Computed values

When a single W adatom on Cu(111) with Pt in a quarter of its top layer is calculated with r2SCAN+rVV10 (remark: the adatom is metastable, as it's lower once it enters or rearranges the surface; the added element's arrangement is assumed), the exchange-reaction energy with a surface atom is -2.070 eV.